orthorhombic Ti₂BN [Cmcm], +1.5% shear strain between [100] and [010]
functional: BLYP
calculated band gap: 0.0 eV

monoclinic ZnIr₂Sn₂ [C2/m]
functional: DFT-PBEsol
calculated band gap: 0.0 eV

cubic ScHfMo₄ [F4̄3m], at 2.5 GPa
functional: TM
calculated band gap: 0.0 eV

delafossite InCuO₂
functional: DFT-HSE06
calculated band gap: 1.7 eV

LiInTe2 [P-3m1], at 6 GPa
functional: PBE0+SOC
calculated band gap: 1.1 eV
observed: LiInTe2 (chalcopyrite, I-42d) at ambient pressure: band gap 1.46 eV

trigonal SnPtS₂Se₂ [P3̄m1], +2% biaxial strain in the (0001) plane, other dimensions held
functional: rVV10
calculated band gap: 0.0 eV

trigonal Mo₂S₂SeTe [P3m1]
functional: DFT-HSE06
calculated band gap: 0.0 eV

Sr2PtSe [P4/mmm]
functional: DFT-HSE06
calculated band gap: 1.8 eV

tetragonal Na₄GaBr₅ [I4/m]
functional: DFT-HSE06
calculated band gap: 3.8 eV

monoclinic Ag₃SiF₇ [Cm], +3% biaxial strain in the (100) plane
functional: DFT-HSE06
calculated band gap: 2.9 eV

Cd4SSe2Te [R3m], on the lattice of Hg4SSe2Te
functional: DFT-HSE06
calculated band gap: 0.8 eV

tetragonal BaSr₂Mg [P4/mmm]
functional: DFT (LDA)
calculated band gap: 0.0 eV

MgLaPd2Si [I-4m2]
functional: DFT-HSE06
calculated band gap: 0.0 eV

Pb2Sb2O4BrCl [Amm2], +1.6% uniaxial strain along [001], other dimensions held
functional: LAK
calculated band gap: 2.5 eV

AlB2N3 [P3m1], +1% uniaxial strain along [11-20]
functional: DFT-HSE06
calculated band gap: 4.4 eV

orthorhombic cadmium hafnate [Cmcm]
functional: mBEEF
calculated band gap: 3.2 eV